First-principles data

## near-interface N dangling bond back-bonded to three Ga atoms in Al2O3/Al0.25Ga0.75N(0001), 1.0 Å into the Al0.25Ga0.75N from interface 2, the N face, (000-1), of Al0.25Ga0.75N against Al2O3, total charge +1, reaction: among the atoms of N-H + H on an anion, a step that breaks N-H and O-H and forms N-H and O-H
r²SCAN results
remark: one path at one site in one model; not checked against measurements
E_IS relative to isolated DB⁰ + H2(g) + h⁺ at the Al0.25Ga0.75N VBM: -3.36 eV
energy of the reaction end point, taking the isolated charge-neutral dangling bond plus H2(g) plus a hole at the Al0.25Ga0.75N VBM as zero: -3.37 eV

## Si dangling bond back-bonded to three N atoms near the interface of Si3N4 on the polar faces of Al0.25Ga0.75N, 1.0 Å into the amorphous Si3N4 from interface 2, the N face, (000-1), of Al0.25Ga0.75N against Si3N4, total charge +1, reaction: Si-H + H on an anion → bare Si + H2
r²SCAN results
remark: one path at one site in one model; not checked against measurements
E_IS relative to isolated DB⁰ + H2(g) + h⁺ at the Al0.25Ga0.75N VBM: -3.92 eV
energy of the transition state measured from the separated neutral dangling bond, H2 gas molecule and hole at the top of the Al0.25Ga0.75N valence band: -2.08 eV

## (Ga2Al)≡N• dangling bond near the SiO2/polar Al0.25Ga0.75N interfaces, 0.8 Å into the Al0.25Ga0.75N from interface 2, the N face, (000-1), of Al0.25Ga0.75N against SiO2, total charge +1, reaction: N-H + H on an anion → bare N + H2
HISS results
remark: one path at one site in one model; not checked against measurements
E_IS relative to isolated DB⁰ + H2(g) + h⁺ at the Al0.25Ga0.75N VBM: -5.72 eV